Simulation summary

compound & case & functional & remark & result \\
\hline
amorphous HfO2 with 6.7×10¹⁴ OH/cm² & tetrakis(dimethylamido)hafnium adsorbed on a full inhibitor layer of isopropanol (bound by iPrOH + OH* → C3H7O* + H2O; 5.0 per nm²), less one molecule per cell,, cell footprint 1.19 nm² & rev-vdW-DF2//r2SCAN+rVV10 & not checked against measurements; one patch of a glass that a learned potential made & molecular adsorption energy (negative if bound) -0.62 eV \\
clean (110) facet of W & bis(ethylcyclopentadienyl)ruthenium adsorbed on a full inhibitor layer of butanethiol (bound by BuSH → C4H9S* + ½ H2; 6.1 per nm²), 1.48 nm² slab cell, gas phase at 10 Pa & transition-state theory on rev-vdW-DF2//r2SCAN+rVV10 & not checked against measurements; with estimated vibrations & log10 of the equilibrium fractional coverage by the intact molecule, ignoring reactions (250 °C) -11.3 \\
bare TiN(100) & Mo(CO)6 adsorbed on a full inhibitor layer of trimethoxy(phenyl)silane (bound by SiPh(OMe)3 → SiC8H11O2* + CH3O*; 1.1 per nm²), 1.78 nm² cell, gas at 10 Pa & transition-state theory on rev-vdW-DF2//r2SCAN+rVV10 & not checked against measurements; with estimated vibrations & log10 of the equilibrium fractional coverage by the intact molecule, ignoring reactions (250 °C) -7.0 \\
amorphous SiO2 with 4.1×10¹⁴ OH/cm² & reaction [C2F3O2]* + HfCp(NMe2)3 → NMe2* + [C2F3O2]Hf(C5H5)(NMe2)2 (HfCp(NMe2)3 = (cyclopentadienyl)tris(dimethylamido)hafnium) at a full inhibitor layer of CF3COOH (bound by CF3COOH + OH* → C2O2F3* + H2O; 3.4 per nm²), less one molecule per cell,, 1.45 nm² slab cell, gas phase at 10 Pa & transition-state theory on rev-vdW-DF2//r2SCAN+rVV10 & not checked against measurements; one patch of a glass that a learned potential made; the slab has a lower form; with estimated vibrations & log10 of the rate constant of the reaction from the adsorbed state in s⁻¹ (250 °C) -4.0 \\